Calculated properties

formula  space group  system  method  order–disorder transition temperature from an MLIP-based cluster expansion scaled to DFT [K]  T for full site disorder (MLIP-based CE, DFT-scaled) [K]  antisite concentration at 1000 K from a DFT-scaled cluster expansion of a machine-learned potential [%]  chemical ordering energy from a cluster expansion fitted to a machine-learning potential and rescaled to DFT [meV atom⁻¹]
RuRh3In4  Im-3m  pair: Rh Ru  PET-MAD scaled to r2SCAN+rVV10, in a cluster expansion on structures that the potential relaxed and DFT didn't  290  290  75  8